Compound & System & Theory & Remark & Mean Cl-Co ICOHP (added Cl bonded to 3 Co, in an hcp hollow) [eV] & Mean Cl-Co bond order ICOBI (added Cl bonded to 3 Co, in an hcp hollow) \\
\hline
initially bare Co(0001), after adsorbing 1.6 Cl per nm² & 0.63 nm² cell & r2SCAN+rVV10 & from a provisional projection & -1.55 & 0.23 \\